Calculated properties

binary-encounter-Bethe (BEB) theory on Hartree-Fock orbitals with an ωB97M-V threshold predicts that gaseous Pd(allyl) (name: (allyl)palladium) (remark: not checked against measurements; Hartree-Fock's electronic state may differ from DFT's) has a total electron ionization (EI) cross-section maximum of 14.0 Å² and an electron energy at the peak of the ionisation cross section of 76 eV. r2SCAN+rVV10 predicts that the reaction [C6H6N]* + Hf(OtBu)4 → OtBu* + [C6H6N]Hf(OtBu)3 (Hf(OtBu)4 = tetrakis(tert-butoxo)hafnium) at a full inhibitor layer of aniline (bound by aniline → C6H6N* + ½ H2; 5.4 per nm²), less one molecule per cell, on bare Cu(111) surface (simulation cell cross-section 1.48 nm²) (remark: not checked against measurements; a surface atom is drawn up, over an unknown barrier) has an energy of the adsorbed products relative to the separated reactants of 1.87 eV and a reaction energy from the separated reactants to the separated products of 1.67 eV. r2SCAN on HSE06 geometries gives W on Hf's site in monoclinic HfO2 (P21/c) (charge -2, spin 1, about C1 symmetry, nucleus: Hf with 7 O at 2.01 to 2.27 Å, 3.19 Å from the atom with the most spin) (remark: this charge is never the stable one) a Voronoi spin population of the atom of 0.003 electrons. detailed balance with unit sticking on r2SCAN+rVV10//rev-vdW-DF2 gives Ru(tmm)(CO)3 adsorbed on Ru(0001) (tmm: trimethylenemethane) (remark: the same calculation in rev-vdW-DF2 missed its lab check on binding energies; some starts fell apart, so it may be short-lived) a desorption rate constant at 200 °C, log10(k/s⁻¹) of -24.7, a desorption rate constant at 300 °C, log10(k/s⁻¹) of -17.2 and a desorption rate constant at 400 °C, log10(k/s⁻¹) of -12.0.